Simulation summary

crystal	space group	functional	largest shear thickness coupling k2 [%]	largest clamped film e31f [C/m²]	largest harvesting figure [GPa]
AgZnGaS3	Cm, monoclinic	DFT (r2SCAN)	2.0	0.28	0.9
half-Heusler VCoGe	-	DFT (r2SCAN)	7.0	1.85	9.3
hexagonal BaCl2	-	r2SCAN+rVV10 and r2SCAN	11.6	0.61	4.5
Ca3LaP3	P2_13, cubic	DFT (r2SCAN)	1.4	0.36	0.59